Computed values

surface reaction CH<sub>3</sub>OH_ads → CH<sub>2</sub>OH_ads + H_ads on Ir(211) with 9.1 × 10¹⁴ cm⁻² of preadsorbed CO, slab area 1.09 × 10⁻¹⁴ cm² per cell / optB88-vdW//rev-vdW-DF2 (remark: not checked against measurements; the layer rearranges into a higher form than its reference, and a lower one may exist) / Δ<sub>r</sub>E for separately adsorbed species 0.38 eV
breakdown of CH<sub>3</sub>CH already adsorbed on rhodium (100) into CH<sub>3</sub>* and CH* / optB88-vdW//rev-vdW-DF2 (remark: not checked against measurements) / Δ<sub>r</sub>E for separately adsorbed species -0.43 eV